Simulation summary

formula	symmetry	case	method	remark	result
4H-SiC	P63mc	F on C's site next to Si on C's site, 4H polytype, charge 0, spin 1/2, on the quasi-cubic site of C and the quasi-cubic site of C, about C1 symmetry, nucleus: F with 1 Si at 1.62 Å, part of the defect, 2.19 Å from the atom with the most spin	HSE06 hybrid DFT	-	integrated spin magnetization in the atom's Voronoi volume 0.063 electrons; s-orbital spin population in the atom's PAW sphere 0.005 electrons; integrated p spin density inside the atomic PAW sphere 0.019 electrons
zincblende GaP	No. 216	Cd$_\text{Ga}$–Zn$_\text{Ga}$ pair, charge -1, spin 1/2, about Cs symmetry, nucleus: P with 4 Ga at 2.35 to 2.37 Å, 3.73 Å from the atom with the most spin, mean of 2 alike	PBEsol on HSE06 geometries	-	integrated spin magnetization in the atom's Voronoi volume 0.024 electrons
alpha-Al$_2$O$_3$	No. 167	point defect Ir$_\text{Al}$, charge +1, spin 1/2, about C3 symmetry, nucleus: Ir with 6 O at 1.97 to 1.99 Å, part of the defect and with the most spin	HSE06 hybrid DFT	-	integrated spin magnetization in the atom's Voronoi volume 0.717 electrons; s-orbital spin population in the atom's PAW sphere 0.045 electrons; integrated p spin density inside the atomic PAW sphere 0.006 electrons; N$_d$↑ − N$_d$↓ in the atom's PAW sphere 0.715 electrons; f-projected spin magnetization within the atom's PAW sphere 0.001 electrons
w-AlN	-	point defect W$_\text{Al}$, charge -1, spin 2, about Cs symmetry, nucleus: Al with 4 N at 1.85 to 1.91 Å, 3.07 Å from the atom with the most spin	HSE06 hybrid DFT	sensitive to the k-mesh	integrated spin magnetization in the atom's Voronoi volume 0.013 electrons; s-orbital spin population in the atom's PAW sphere 0.003 electrons; integrated p spin density inside the atomic PAW sphere 0.004 electrons; N$_d$↑ − N$_d$↓ in the atom's PAW sphere 0.002 electrons
monoclinic HfO2	P21/c	Al on Hf's site next to W on Hf's site, charge -2, spin 3/2, about C1 symmetry, nucleus: Hf with 7 O at 1.99 to 2.29 Å, 3.83 Å from the atom with the most spin	PBEsol on HSE06 geometries	-	integrated spin magnetization in the atom's Voronoi volume 0.043 electrons
zincblende SiGe	-	point defect Pd$_\text{Si}$, an ordered alloy, charge -1, spin 1/2, about C1 symmetry, nucleus: Si with 4 Ge at 2.40 to 2.41 Å, 3.79 Å from the atom with the most spin	PBEsol on HSE06 geometries	not the lowest state that a search found; the ground state is unsure; sensitive to the k-mesh	integrated spin magnetization in the atom's Voronoi volume 0.028 electrons
monoclinic Ga$_2$O$_3$	-	F$_\text{O}$–Ti$_\text{Ga}$ pair, charge +1, spin 1/2, on the O site with 3 Ga at a mean 1.91 Å and the Ga site with 6 O at a mean 2.00 Å, about C1 symmetry, nucleus: Ga with 4 O at 1.83 to 1.86 Å, 3.34 Å from the atom with the most spin	DD-PBE0 on HSE06 geometries	-	integrated spin magnetization in the atom's Voronoi volume 0.002 electrons
ZrHfO$_4$	No. 7	Al$_\text{Hf}$–Ti$_\text{Hf}$ pair, polar orthorhombic phase, Hf and Zr in alternate (001) planes, charge -2, spin 1/2, about C1 symmetry, nucleus: Hf with 7 O at 2.01 to 2.32 Å, 3.77 Å from the atom with the most spin	PBEsol on HSE06 geometries	-	integrated spin magnetization in the atom's Voronoi volume 0.002 electrons
diamond cubic Si	No. 227	Pt$_\text{Si}$–Li$_\text{i}$ pair, charge 0, spin 1/2, about C1 symmetry, nucleus: Si with 1 Pt at 2.35 Å, 3 Si at 2.35 to 2.39 Å and 1 Li at 2.66 Å, 2.35 Å from the atom with the most spin	DD-PBE0 on HSE06 geometries	the ground state is unsure	integrated spin magnetization in the atom's Voronoi volume 0.120 electrons
cubic diamond (C)	-	Mg$_\text{C}$–V$_\text{C}$ pair, charge -2, spin 1, about D3d symmetry, nucleus: C with 4 C at 1.53 to 1.55 Å, 2.42 Å from the atom with the most spin, mean of 12 alike	r2SCAN on HSE06 geometries	-	integrated spin magnetization in the atom's Voronoi volume 0.017 electrons
orthorhombic Si$_2$N$_2$O	No. 36	C$_\text{N}$–N$_\text{O}$ pair, charge +1, spin 1/2, about C1 symmetry, nucleus: Si with 3 N at 1.65 to 1.71 Å and 1 C at 1.83 Å, 1.71 Å from the atom with the most spin	HSE06 hybrid DFT	-	integrated spin magnetization in the atom's Voronoi volume 0.036 electrons; s-orbital spin population in the atom's PAW sphere -0.001 electrons; integrated p spin density inside the atomic PAW sphere 0.017 electrons; N$_d$↑ − N$_d$↓ in the atom's PAW sphere 0.006 electrons
tetragonal ZrSiO$_4$	No. 141	F$_\text{O}$–Y$_\text{Zr}$ pair, charge +1, spin 1/2, about C1 symmetry, nucleus: F with 1 Si at 1.66 Å, 1 Y at 2.34 Å and 1 Zr at 2.57 Å, part of the defect, 3.02 Å from the atom with the most spin	PBEsol on HSE06 geometries	-	integrated spin magnetization in the atom's Voronoi volume 0.002 electrons
tetragonal HfSiO$_4$	No. 141	Si$_\text{Hf}$–Y$_\text{Hf}$ pair, charge 0, spin 1/2, about Cs symmetry, nucleus: Si with 4 O at 1.59 to 1.65 Å, 3.1 Å from the atom with the most spin	HSE06 hybrid DFT	a lower, rearranged state exists	integrated spin magnetization in the atom's Voronoi volume -0.001 electrons
cubic GaAs	-	Ga$_\text{As}$–S$_\text{As}$ pair, charge 0, spin 1/2, about C1 symmetry, nucleus: Ga with 3 As at 2.44 to 2.48 Å and 1 Ga at 2.52 Å, 2.52 Å from the atom with the most spin	PBEsol on HSE06 geometries	sensitive to the k-mesh	integrated spin magnetization in the atom's Voronoi volume 0.154 electrons
monoclinic ZrO$_2$	-	point defect Tc$_\text{Zr}$, charge 0, spin 3/2, about C1 symmetry, nucleus: Zr with 7 O at 2.05 to 2.26 Å, 3.19 Å from the atom with the most spin	DD-PBE0 on HSE06 geometries	-	integrated spin magnetization in the atom's Voronoi volume 0.003 electrons
cubic Y$_2$O$_3$	No. 206	point defect Zn$_\text{Y}$, charge 0, spin 1/2, on the Y site with 6 O at a mean 2.28 Å, about C1 symmetry, nucleus: Y with 6 O at 2.22 to 2.33 Å, 2.33 Å from the atom with the most spin	PBEsol on HSE06 geometries	a lower, rearranged state exists	integrated spin magnetization in the atom's Voronoi volume -0.007 electrons
diamond-cubic Ge	Fd-3m	Hg on Ge's site, at the measured lattice, charge 0, spin 1, about C3v symmetry, nucleus: Ge with 4 Ge at 2.45 Å, 6.19 Å from the atom with the most spin, mean of 6 alike	HSE06 hybrid DFT	the ground state is unsure; probably depends on the cell's size; sensitive to the k-mesh	integrated spin magnetization in the atom's Voronoi volume 0.035 electrons; s-orbital spin population in the atom's PAW sphere 0.002 electrons; integrated p spin density inside the atomic PAW sphere 0.021 electrons; N$_d$↑ − N$_d$↓ in the atom's PAW sphere 0.001 electrons
α-quartz GeO$_2$	-	Si$_\text{Ge}$–Y$_\text{Ge}$ pair, charge 0, spin 1/2, about C1 symmetry, nucleus: Y with 6 O at 2.04 to 3.06 Å, part of the defect, 2.48 Å from the atom with the most spin	HSE06 hybrid DFT	a lower, rearranged state exists	integrated spin magnetization in the atom's Voronoi volume -0.007 electrons; s-orbital spin population in the atom's PAW sphere -0.001 electrons; integrated p spin density inside the atomic PAW sphere -0.003 electrons; N$_d$↑ − N$_d$↓ in the atom's PAW sphere -0.008 electrons
β-Si$_3$N$_4$	-	point defect Sc$_\text{Si}$, charge 0, spin 1/2, about Cs symmetry, nucleus: Si with 4 N at 1.73 to 1.75 Å, 3.33 Å from the atom with the most spin, mean of 4 alike	PBEsol on HSE06 geometries	-	integrated spin magnetization in the atom's Voronoi volume 0.001 electrons